Compound; Space group; Functional; Remark; BN–InN mixing energy (F-43m endmembers as reference) [meV atom⁻¹]
InBN2; P-4m2; DFT-r2SCAN; doubtful: it includes the strain energy of another functional's geometry; 639.9
In3BN4; P-43m; DFT-PBEsol; -; 298.7